First-principles data

We ran r²SCAN on 1T-Li2MnO2 and found that its formation energy is -1.93 eV per atom.
We ran GGA-PBE on Pd2 Se1 Th2 (space group I4/mmm) and found that its formation energy is -1.16 eV per atom.
We ran r²SCAN on Ba3 Cr1 N3 (space group P63/m) and found that its formation energy is -0.94 eV per atom.
We ran r²SCAN+rVV10 on Ba1 Cl6 La1 Li1 (space group P3) and found that its formation energy is -2.73 eV per atom.